{"formula": "amorphous In-Ga-Zn oxide (In:Ga:Zn = 2:1:1)", "case": "O atom (bonded to 1 In, 1 Ga and 1 Zn; 3.23 Å from the defect) at an O vacancy holding one H (charge -1; as H on metal; the missing O was bonded to 3 In and 1 Zn; nearest metals Zn at 1.7 Å, In at 1.9 Å, In at 2.0 Å, In at 2.4 Å and Ga at 3.7 Å)", "xc": "HSE06 on r2SCAN geometries", "remark": "such values missed their lab check; a learned potential made the glass; it may ionize in a larger cell; metals trap two of the electrons, and in HSE06 such forms are almost never as stable as charge +1", "quadrupole coupling C_Q of ¹⁷O [MHz]": 5.48}